RPBE predicts that Al on Y's site paired with one Y vacancy in Al3Y (space group P63/mmc, hexagonal) (remark: the same calculation in r2SCAN missed its lab check on diffusion in compounds) has a migration barrier (in the basal plane) of 2.91 eV, an activation energy of diffusion, formation plus migration (in the basal plane, stoichiometric crystal at 300 °C) of 5.82 eV, a migration barrier (along c) of 2.79 eV and an activation energy of diffusion, formation plus migration (along c, stoichiometric crystal at 300 °C) of 5.70 eV.
r²SCAN+rVV10 gives a single Cu adatom on the Mo(110) surface alloy with 25 at.% Si in the outermost layer (remark: the added element's arrangement is assumed) an energy change on exchange with a surface atom of 0.225 eV.